DFT results

Experiment gives PbS (Fm-3m) a longitudinal speed of sound of 3450 m/s, or 3.45 km/s (300 K, ultrasonic pulse-echo), a transverse speed of sound of 1910 m/s (NaCl type) and a Debye temperature of 228 K. When galena (PbS) is calculated with DFT (PBEsol), the longitudinal speed of sound in a polycrystal is 3.672 km/s, the transverse speed of sound in a polycrystal is 2.069 km/s and the elastic Debye temperature is 232.2 K. We ran DFT (PBEsol) on PbCo<sub>2</sub>La<sub>2</sub>Ge<sub>3</sub>Si<sub>2</sub> in C2, no. 5 and found that its longitudinal speed of sound in a polycrystal is 4.795 km/s, its transverse speed of sound in a polycrystal is 2.722 km/s and its elastic Debye temperature is 339.4 K. We ran DFT (PBEsol) on Sn<sub>2</sub>PtIrMn<sub>2</sub> in P-4m2, no. 115 and found that its longitudinal speed of sound in a polycrystal is 3.880 km/s, its transverse speed of sound in a polycrystal is 1.661 km/s and its elastic Debye temperature is 210.0 K. We ran EAM (force field) on L12 AgCu3 in Pm-3m and found that its longitudinal speed of sound in a polycrystal is 4.753 km/s, its transverse speed of sound in a polycrystal is 2.289 km/s and its elastic Debye temperature is 323.6 K. We ran DFT (PBEsol) on Ta6Mo2W3Co in Immm and found that its longitudinal speed of sound in a polycrystal is 4.909 km/s, its transverse speed of sound in a polycrystal is 2.540 km/s and its elastic Debye temperature is 335.6 K. When Sr2YScAg2S2Se4 in C2/m is calculated with DFT (PBEsol), the longitudinal speed of sound in a polycrystal is 4.254 km/s, the transverse speed of sound in a polycrystal is 2.392 km/s and the elastic Debye temperature is 279.3 K. We ran HISS on NiZn<sub>2</sub>Ba<sub>3</sub>O<sub>6</sub> in C2, no. 5 and found that its longitudinal speed of sound in a polycrystal is 5.069 km/s, its transverse speed of sound in a polycrystal is 2.590 km/s and its elastic Debye temperature is 338.8 K. When Al<sub>2</sub>CuCo in Fm-3m, no. 225 is calculated with SevenNet-0 (machine-learned potential), the longitudinal speed of sound in a polycrystal is 5.471 km/s, the transverse speed of sound in a polycrystal is 1.938 km/s and the elastic Debye temperature is 284.7 K.